Computed values

| crystal | space group | system | method | remark | surface energy σ [J/m²] |
|---|---|---|---|---|---|
| CdPb3SSe3 | Cm, #8 | (010) surface, film 8.4 angstroms in thickness | hybrid DFT (HSE06) | - | 0.19 |
| calcium zinc oxysulfide | P63mc, #186 | (11-20) surface, film 9.3 angstroms in thickness | DFT (LDA) | doubtful: it includes the strain energy of another functional's geometry | 0.91 |
| Sn3HgSbP | P21/m, #11 | (010) surface, film 7.9 angstroms in thickness | DFT (r2SCAN) | doubtful: it includes the strain energy of another functional's geometry | 0.38 |
| VHf4C5 | I4/mmm, #139 | (001) surface, film 11.2 angstroms in thickness | hybrid DFT (HSE06) | doubtful: it includes the strain energy of another functional's geometry | 1.79 |
| MgBe2N2 | P-3m1 | (10-11) surface, 6.8 Å film | DFT (r2SCAN) | - | 1.22 |
| In5S7 | C2/m, #12 | (110) surface, film 10.8 angstroms in thickness | MS-B86bl | doubtful: it includes the strain energy of another functional's geometry | 0.22 |
| NbNa3Se4 | I-43m, #217 | (001) surface, film 18.4 angstroms in thickness | hybrid DFT (HSE06) | - | 0.18 |
| GaCuSr2O3S | P4/nmm, #129 | (100) surface, film 7.7 angstroms in thickness | DFT-PBEsol | - | 0.89 |
| Sn3PtRu2Mg3 | P-62m, #189 | (10-10) surface, film 6.5 angstroms in thickness | r2SCAN+SOC | doubtful: it includes the strain energy of another functional's geometry | 1.28 |
| YMg6Ca2 | P6/mmm, #191 | (11-20) surface, film 13.6 angstroms in thickness | DFT (r2SCAN) | - | 0.89 |
| SnZrMg | P4/nmm, #129 | (001) surface, film 7.8 angstroms in thickness | r2SCAN+rVV10 | - | 1.44 |
| Cd3PbS4 | Cm, #8 | (010) surface, film 4.2 angstroms in thickness | PET-OMAD-S (machine-learned potential) | - | 0.29 |